Simulation summary

formula, space group, theory, remark, result
Mo7V, "P4/mmm, no. 123", r²SCAN, "metallic, and in good metals electrons carry most of the heat", electronic thermal conductivity by Wiedemann Franz at 300 K 110 W/(m K); bulk over shear modulus 2.20; longitudinal sound speed 6.58 km/s; transverse sound speed 3.50 km/s; mean sound speed 3.91 km/s; Debye temperature 469 K; minimum lattice thermal conductivity 1.2 W/(m K)
Cs4Ca3F10, I4/mmm, r²SCAN, -, distance to the next valence band 0.00 eV
MnPt9Ta2, "P4/mmm, no. 123", r²SCAN, -, log moment slope with log volume 0.26; hydrostatic bulk modulus 254 GPa
Na2PaSe6U2, "C2/m, no. 12", HSE06, -, computed band gap 0.81 eV